First-principles data

[r2SCAN] InGaZnO4 (amorphous, low density, 5.53 g/cm³), In atom (bonded to 4 O; to 5 O without the defect; 2.47 Å from the defect) at an O vacancy holding one H (charge -1; as H on metal; the missing O was bonded to 1 In, 2 Ga and 1 Zn; nearest metals Ga at 1.8 Å, In at 2.5 Å, Ga at 2.5 Å, Zn at 2.7 Å and Zn at 2.9 Å) (remark: such values missed their lab check, which had only other elements; a learned potential made the glass; it may ionize in a larger cell; metals trap two of the electrons, and in HSE06 such forms are almost never as stable as charge +1; includes a lasting rearrangement of the glass): ¹¹⁵In nuclear quadrupole coupling constant (C_Q) = -234 MHz, quadrupolar asymmetry parameter ηQ = 0.09